Simulation summary

According to rev-vdW-DF2//r²SCAN+rVV10, the etch step *ZnF + HCl(g) → *ZnF-Cl + H (on 1 F), where Cl is shared with Zn (HCl splitting its H-Cl bond) on wurtzite ZnO(0001) fluorinated with 5.6 bridging F nm⁻² (initial-state d(Zn–O) = 1.93, 1.93, 1.94 Å, d(Zn–F) = 2.07 Å, 1.08 nm² surface cell) (remark: not checked against measurements; other bonds change too; the polar slab has an unscreened field) has a ΔE_min of the same dissociation, separated reactants → lowest product found, any bonding of -1.23 eV.